DFT results

r2SCAN meta-GGA gives Y3ScS6 (R-3) a maximum phonon frequency of 379 cm⁻¹, a highest zone-centre LO frequency of 379 cm⁻¹, a DOS-weighted average phonon frequency ωav of 203 cm⁻¹, an equivalent Debye temperature for the first phonon frequency moment of 389 K, a largest frequency gap in the phonon band structure of 0 cm⁻¹ and a ZPE of 37.7 meV/atom. r2SCAN meta-GGA predicts that KRhF6 (R-3) has a maximum phonon frequency of 698 cm⁻¹, a highest zone-centre LO frequency of 693 cm⁻¹, a DOS-weighted average phonon frequency ωav of 273 cm⁻¹, an equivalent Debye temperature for the first phonon frequency moment of 523 K, a largest frequency gap in the phonon band structure of 72 cm⁻¹ and a ZPE of 50.7 meV/atom. r2SCAN meta-GGA predicts that BaY3(BO3)4 (R32) (remark: may be too low, without LO-TO splitting) has a maximum phonon frequency of 1290 cm⁻¹. r2SCAN meta-GGA gives CsCN7 (P2_12_12_1) a maximum phonon frequency of 2255 cm⁻¹, a highest zone-centre LO frequency of 2255 cm⁻¹, a DOS-weighted average phonon frequency ωav of 634 cm⁻¹, an equivalent Debye temperature for the first phonon frequency moment of 1217 K, a largest frequency gap in the phonon band structure of 729 cm⁻¹ and a ZPE of 118.0 meV/atom. r2SCAN meta-GGA predicts that Zr9Mo4Co (P6_3/mmc) has a maximum phonon frequency of 245 cm⁻¹, a DOS-weighted average phonon frequency ωav of 151 cm⁻¹, an equivalent Debye temperature for the first phonon frequency moment of 290 K, a largest frequency gap in the phonon band structure of 0 cm⁻¹, a ZPE of 28.1 meV/atom and a mass-specific isochoric heat capacity at 298 K of 0.263 kJ/(kg K). r2SCAN meta-GGA predicts that Ba2YInO5 (Cmc2_1) has a maximum phonon frequency of 588 cm⁻¹, a highest zone-centre LO frequency of 577 cm⁻¹, a DOS-weighted average phonon frequency ωav of 255 cm⁻¹, an equivalent Debye temperature for the first phonon frequency moment of 489 K, a largest frequency gap in the phonon band structure of 0 cm⁻¹ and a ZPE of 47.4 meV/atom. r2SCAN+rVV10 predicts that VO2F (Pnma) has a maximum phonon frequency of 1116 cm⁻¹, a highest zone-centre LO frequency of 1115 cm⁻¹, a DOS-weighted average phonon frequency ωav of 405 cm⁻¹, an equivalent Debye temperature for the first phonon frequency moment of 777 K, a largest frequency gap in the phonon band structure of 184 cm⁻¹ and a ZPE of 75.4 meV/atom. r2SCAN meta-GGA predicts that TbCl2F (C2/c) has a maximum phonon frequency of 525 cm⁻¹, a highest zone-centre LO frequency of 525 cm⁻¹, a DOS-weighted average phonon frequency ωav of 187 cm⁻¹, an equivalent Debye temperature for the first phonon frequency moment of 358 K, a largest frequency gap in the phonon band structure of 148 cm⁻¹ and a ZPE of 34.7 meV/atom. r2SCAN meta-GGA predicts that CaBi2HfO6 (R3) has a maximum phonon frequency of 660 cm⁻¹, a highest zone-centre LO frequency of 660 cm⁻¹, a DOS-weighted average phonon frequency ωav of 283 cm⁻¹, an equivalent Debye temperature for the first phonon frequency moment of 543 K, a largest frequency gap in the phonon band structure of 45 cm⁻¹ and a ZPE of 52.7 meV/atom. r2SCAN+U gives Mn2TaO5 (Cmcm) (remark: has imaginary modes; may be too low, without LO-TO splitting) a maximum phonon frequency of 868 cm⁻¹. r2SCAN+U gives YMnGeO5 (P-1) a maximum phonon frequency of 846 cm⁻¹, a highest zone-centre LO frequency of 823 cm⁻¹, a DOS-weighted average phonon frequency ωav of 377 cm⁻¹, an equivalent Debye temperature for the first phonon frequency moment of 724 K, a largest frequency gap in the phonon band structure of 19 cm⁻¹ and a ZPE of 70.2 meV/atom. r2SCAN+rVV10 predicts that Cu2HgSiTe3S (Cm) has a maximum phonon frequency of 467 cm⁻¹, a highest zone-centre LO frequency of 467 cm⁻¹, a DOS-weighted average phonon frequency ωav of 154 cm⁻¹, an equivalent Debye temperature for the first phonon frequency moment of 296 K, a largest frequency gap in the phonon band structure of 96 cm⁻¹ and a ZPE of 28.7 meV/atom.